Computed values

formula & symmetry & case & theory & remark & Ge 2p BE shift due to initial-state effects, relative to the perfect lattice [eV] & ΔE$_B$(Ge 2p) due to final-state effects (vs. the pristine host) [eV] \\
\hline
diamond-cubic Ge & #227 & aluminum–oxygen complex ($\mathrm{Al_{Ge}}$–$\mathrm{O_{i}}$), at the measured lattice, charge -1, atom: Ge with 1 O at 1.76 Å and 3 Ge at 2.42 to 2.43 Å, 1.8 Å from the defect & r2SCAN ΔSCF & such values missed their lab check; one k-point can split like atoms by about 0.3 eV & -0.36 & 0.27 \\